Calculations on Cs2TlFeF6 (Fm-3m) with PBE yield an atomic volume of 21 Å3/atom. Calculations on ScYAlN3 (scandium yttrium aluminum nitride) (No. 9) with PBE yield a volumetric mass density of 4.038 g/cm3, a mean nearest-neighbour distance of 1.999 angstrom, a lattice parameter a of 10.80 angstrom, a b of 6.112 angstrom, a lattice parameter c of 5.057 angstrom and an angle between the a and c axes of the conventional cell of 90.02 deg. Calculations on a C_Si^0 center in Ti3C2Si MAX phase (48-atom simulation cell) with PBEsol yield an average outward relaxation of the first-neighbor shell around the defect of -0.049 angstrom and a greatest distance moved by any host atom of 0.173 angstrom. Calculations on rutile HfO2 with r2SCAN (remark: doubtful: it includes the strain energy of another functional's geometry) yield an enthalpy of formation of -3.9 eV per atom. In experiments on HfO2 (phase not stated), the formation enthalpy is -1114 kJ/mol (298 K). With PBEsol, we obtain for Co substituting for Ni in ilmenite-type MnNiO3 (R-3) (1 in 8) a net μ_spin per cell of 7 Bohr magnetons and a highest spin magnetic moment among all atomic sites of 2.463 Bohr magnetons. Calculations on AlIn4P3As2 (No. 160) with r²SCAN+rVV10 yield a computed VBM–CBM gap of 0.9 eV. With PBE, we obtain for InScGaAlO6 (Cm) a volumetric mass density of 4.791 g/cm3, a mean nearest-neighbour distance of 1.882 angstrom, a lattice parameter a of 12.99 angstrom, a b of 3.200 angstrom, a lattice parameter c of 6.008 angstrom and an angle between the a and c axes of the conventional cell of 101.9 deg. Calculations on Pb substituting for Sr in cubic SrTiO3 (Pm-3m) (1 in 7) with PBEsol yield a lattice parameter a of 3.897 angstrom, a mean distance between the dopant and its 12 nearest neighbours of 2.777 angstrom and a relative change in mean atomic volume of 0.309 %. With PBE, we obtain for SnGeTe2 (Cm) a computed VBM–CBM gap of 0.2 eV. Calculations on a Vac_Bi^0 center in intermetallic In2Bi (No. 194) (In-rich limit, 36-atom supercell) with r²SCAN+D4 (remark: doubtful: it includes the strain energy of another functional's geometry) yield a formation energy of 0.6 eV. Calculations on Ba2TeS5 (No. 35) with r2SCAN yield a maximum zone-centre vibrational frequency of the computational cell of 443.3 cm^-1. With PET-MAD-S 1.6 (machine-learned potential), we obtain for ZnSiN2 (No. 156) a minimum optical phonon frequency ω_min at the Γ point (imaginary modes negative) of 180.8 cm^-1. Calculations on fluorite-type Al2Pt (No. 225) with optB88-vdW yield a DOS near EF (about ±0.4 eV) of 0.397 states/eV per atom. Calculations on a Va_Ti^0 center (site 1 of 3) in Ti5V3Si8 (titanium vanadium silicide) (No. 65) (32-atom supercell, referenced to the pure elements) with LDA (remark: doubtful: it includes the strain energy of another functional's geometry) yield a formation energy of 2.0 eV. With PBEsol, we obtain for the (010) surface of CoNiSi (Pnma) (7.3 Å film) an E_vac − EF of 5.0 eV. With r2SCAN, we obtain for a Cd_Li center in intermetallic LiHg3 (No. 194) (+1.2% biaxial strain in the (0001) plane, 1/6 doping) (remark: doubtful: it includes the strain energy of another functional's geometry) an energy of substitution of 1.0 eV.